{"compound": "tetragonal GeO2", "system": "Ir atom occupying a Ge lattice site, 1 in 8", "method": "r²SCAN", "remark": "doubtful", "substitution energy E_sub [eV]": 3.20}
{"compound": "Sc2GeSb2Te7", "space_group": "#164", "system": "Se atom occupying a Te lattice site (next to 3 Sc), 1 in 21", "method": "r2SCAN+rVV10", "substitution energy E_sub [eV]": -0.75}
{"compound": "Ca5Pt2", "space_group": "#2", "system": "Sc atom occupying a Ca lattice site (10-fold site), 1 in 20", "method": "vdW-DF3-opt2", "remark": "doubtful: it includes the strain energy of another functional's geometry", "substitution energy E_sub [eV]": 0.30}
{"compound": "PdAl2", "space_group": "#225", "system": "Li atom occupying a Pd lattice site, 1 in 8", "method": "WC", "remark": "doubtful: it includes the strain energy of another functional's geometry", "substitution energy E_sub [eV]": 2.61}
{"compound": "Mg2IrInO6", "space_group": "#146", "system": "Ni atom occupying an Ir lattice site, 1 in 4", "method": "PBEsol", "remark": "not the ground state", "substitution energy E_sub [eV]": 0.57}
{"compound": "scheelite-type ScVO4", "space_group": "#88", "system": "Lu atom occupying a vanadium lattice site, 1 in 8", "method": "r²SCAN", "substitution energy E_sub [eV]": 2.64}
{"compound": "triclinic BiTaO4", "system": "Li atom occupying a Bi lattice site (site 2 of 2), 1 in 4", "method": "revTPSS", "remark": "doubtful: it includes the strain energy of another functional's geometry", "substitution energy E_sub [eV]": 1.90}
{"compound": "Zn6SeTe5", "space_group": "#8", "system": "Al atom occupying a Zn lattice site (site 3 of 6), 1 in 18", "method": "PBEsol", "remark": "doubtful", "substitution energy E_sub [eV]": 0.92}
{"compound": "wurtz-stannite Cu2CdSiS4", "system": "Te atom occupying a S lattice site (site 2 of 3), 1 in 16", "method": "LDA", "remark": "doubtful: it includes the strain energy of another functional's geometry", "substitution energy E_sub [eV]": 1.53}
{"compound": "CuZr2Sb3", "space_group": "P-4m2", "system": "Sn substituting for Sb (8-fold site), 1 in 12", "method": "SevenNet-l3i5 (machine-learned potential)", "substitution energy E_sub [eV]": 0.43}
{"compound": "Mg4NiZn", "space_group": "#69", "system": "Sn atom occupying a Zn lattice site, 1 in 4", "method": "PBEsol", "substitution energy E_sub [eV]": -0.25}
{"compound": "Hf5Ge3", "space_group": "#193", "system": "Pb atom occupying a Hf lattice site (8-fold site), 1 in 20", "method": "PBEsol", "remark": "doubtful: two programs disagree under PBEsol", "substitution energy E_sub [eV]": 3.24}
{"compound": "Ag2HgSiSSe3", "space_group": "#8", "system": "Te atom occupying a S lattice site, 1 in 4", "method": "LDA", "substitution energy E_sub [eV]": 0.93}
{"compound": "cubic InAs", "space_group": "#216", "system": "Hf atom occupying an In lattice site, 1 in 27", "method": "optB88-vdW", "remark": "doubtful: it includes the strain energy of another functional's geometry", "substitution energy E_sub [eV]": -0.27}
{"compound": "C54 RuAl2", "system": "Br atom occupying a Ru lattice site, 1 in 8", "method": "r²SCAN", "substitution energy E_sub [eV]": 6.85}
{"compound": "KN2O2SF5", "space_group": "#11", "system": "Se atom occupying a S lattice site, 1 in 4", "method": "BEEF-vdW", "remark": "doubtful: it includes the strain energy of another functional's geometry", "substitution energy E_sub [eV]": 0.33}
{"compound": "TaS2", "space_group": "R-3m", "system": "F substituting for S (site 1 of 2), 1 in 16", "method": "HSE06+D3(BJ)", "substitution energy E_sub [eV]": -1.35}
{"compound": "ordered Mg0.2Cd0.4Hg0.4Te", "space_group": "#8", "system": "Ga atom occupying a Hg lattice site (site 1 of 2), 1 in 6", "method": "r²SCAN", "remark": "doubtful", "substitution energy E_sub [eV]": 0.23}
{"compound": "SrSn5Te6", "space_group": "#12", "system": "Ga atom occupying a Sn lattice site (site 3 of 3), 1 in 15", "method": "r²SCAN", "remark": "doubtful", "substitution energy E_sub [eV]": 0.35}
{"compound": "TaAs", "space_group": "I41md", "system": "Sb substituting for Ta, 1 in 18", "method": "optB86b-vdW", "remark": "doubtful: it includes the strain energy of another functional's geometry", "substitution energy E_sub [eV]": 3.99}
{"compound": "LiSc2RuO6", "space_group": "P21/c", "system": "Ti substituting for Sc, 1 in 8", "method": "r2SCAN+D3(BJ)", "remark": "not the ground state; doubtful: it includes the strain energy of another functional's geometry", "substitution energy E_sub [eV]": 0.93}
{"compound": "MoAl5", "space_group": "#182", "system": "Mn atom occupying a Mo lattice site, 1 in 6", "method": "MACE-MPA-0 (machine-learned potential)", "substitution energy E_sub [eV]": 0.84}
{"compound": "Rb2Cu2TiS4", "space_group": "#132", "system": "Cd atom occupying a Cu lattice site, 1 in 8", "method": "LDA", "remark": "doubtful: it includes the strain energy of another functional's geometry", "substitution energy E_sub [eV]": 1.31}
{"compound": "Hf5TaC4N2", "space_group": "#164", "system": "Zr atom occupying a Hf lattice site (site 3 of 3), 1 in 15", "method": "HSE06", "substitution energy E_sub [eV]": -0.03}
{"compound": "chalcopyrite CuAlS2", "system": "In atom occupying a Cu lattice site, 1 in 8", "method": "PBEsol", "substitution energy E_sub [eV]": 2.05}
{"compound": "SrAgZnSi2", "space_group": "#119", "system": "Al atom occupying a Zn lattice site, 1 in 5", "method": "HSE06", "remark": "doubtful: it includes the strain energy of another functional's geometry", "substitution energy E_sub [eV]": -0.08}
{"compound": "NiAs-type SnCu", "system": "Ga atom occupying a Sn lattice site, 1 in 16", "method": "SG4", "substitution energy E_sub [eV]": 0.22}
{"compound": "Ni2Ge", "space_group": "#194", "system": "Zr atom occupying a Ni lattice site (14-fold site), 1 in 24", "method": "LDA", "remark": "doubtful: it includes the strain energy of another functional's geometry", "substitution energy E_sub [eV]": -0.14}
{"compound": "NiV2S4", "space_group": "#2", "system": "Cd atom occupying a vanadium lattice site, 1 in 10", "method": "HSE06", "substitution energy E_sub [eV]": 3.19}
{"compound": "ordered Ge1.5SnSi0.5N4", "space_group": "#6", "system": "Bi atom occupying a Sn lattice site (site 1 of 2), 1 in 4", "method": "vdW-DF-C09", "remark": "doubtful: it includes the strain energy of another functional's geometry", "substitution energy E_sub [eV]": 3.11}
{"compound": "Sc4CNSe2", "space_group": "#10", "system": "Ta atom occupying a Sc lattice site (next to 2 C and 1 N), 1 in 16", "method": "r²SCAN", "substitution energy E_sub [eV]": 1.72}
{"compound": "Sn3S3Se2Te", "space_group": "#1", "system": "I atom occupying a Te lattice site, 1 in 4", "method": "LDA", "remark": "doubtful: it includes the strain energy of another functional's geometry", "substitution energy E_sub [eV]": -0.99}